compound  space group  case  functional  remark  result
ZnBeS2  Pmc2_1, orthorhombic  -  r2SCAN meta-GGA  -  volume per atom 16.9 A^3/atom
SnSb2  Cmmm, orthorhombic  -  r2SCAN+rVV10  -  a-axis plasma frequency 9.90 eV; plasma frequency ω_p along b 10.02 eV; plasma frequency ω_p along c 9.85 eV; largest principal plasma frequency 10.02 eV
ZnGaSnAs3  C222_1, orthorhombic  -  HSE06 hybrid DFT  -  ΔH_f -0.32 eV/atom
Ag2BeSiTe4  I-42m  -  HSE06 hybrid DFT  -  magnetization M 0.00 Bohr magnetons per atom
TiNbO4  C2/c, monoclinic  -  r2SCAN+U  -  shear modulus G 46 GPa; Young's modulus 128 GPa
AlGeO3  P-31m, trigonal  temperature: 300  Boltzmann equation in PET-MAD, on a structure that the potential relaxed and DFT didn't  -  coherence fraction κ_C/κ_L at 300 K (MLIP, BTE) 1.25 %; relative weight of the four-phonon channel in the scattering of phonons that carry heat, from MLIP-based Boltzmann transport at 300 K 2.0 %; thermal-conductivity-weighted median phonon mean free path at 300 K from the BTE with a machine-learning interatomic potential 140.8 nm; lattice thermal conductivity along the a axis at 300 K from the Boltzmann transport equation with a machine learning interatomic potential 40.49 W/m·K; lattice thermal conductivity along the b axis at 300 K from the Boltzmann transport equation with a machine-learning potential 40.49 W/m·K; lattice thermal conductivity along the c axis at 300 K (BTE, MLIP) 25.04 W/m·K
LuBiO3  R3c, rhombohedral  -  r2SCAN meta-GGA  -  theoretical density 9.41 g/cm^3; energy above the lowest-energy combination of other phases 42 meV atom⁻¹; E_coh per atom 5.56 eV/atom
HfB2O5  P-1, triclinic  -  r2SCAN meta-GGA  -  magnetization M 0.00 Bohr magnetons per atom
Al5SiAs4  I-4, tetragonal  -  r2SCAN, for the best-conducting or the mean polarisation  -  lowest plasmon energy for the electric field along the most conductive direction or averaged over directions 1.24 eV
(NOF2)(BF4)  C2, monoclinic  -  r2SCAN+rVV10  -  volume per atom 11.4 A^3/atom
Ta3Cu  Pm-3n, cubic  (100) face  r2SCAN meta-GGA  -  E_surf 2.62 J/m2
SrScCrO4  Pnma, orthorhombic  -  r2SCAN meta-GGA  the magnetic order is undecided  maximum local magnetic moment 2.46 μ_B; net magnetization 0.43 T; energetic preference for ferromagnetism over the lowest-lying alternative ordering -0.1 meV per magnetic atom
Y4NbN5  C2/m  -  r2SCAN meta-GGA  -  calculated band gap 0.00 eV
PdSeS  Pca2_1, orthorhombic  temperature: 900, bands: hse06, carriers: electrons, doping: 19  phonons at Γ and the response to a field (r2SCAN+rVV10)  -  ε_s (AMSET input) 14.5; effective energy of the polar optical phonons 16 meV
Mg9Si5  P63/m  (10-13) surface  r2SCAN meta-GGA  -  E_surf 0.92 J/m2
MgSb2I2  R3m  -  HSE06+D3  -  volume per atom 32.6 A^3/atom